DFT results

Within HSE06-D3(BJ)//r2SCAN+rVV10 with a ωB97M-V cluster correction, the etch step (*O)3SiCl + HF(g) → (*O)2SiClF + *OH (HF breaking the Si-O back bond) on α-cristobalite SiO2(101) surface with 4.9 single silanols/nm² (periodic slab with a lateral area of 1.63 nm²) (remark: r2SCAN+rVV10 missed its lab check on barriers) is found to have an activation barrier relative to the adsorbed reactants of 1.65 eV, a TS energy relative to isolated reactants of 1.05 eV and an activation energy of the reverse reaction of 0.38 eV.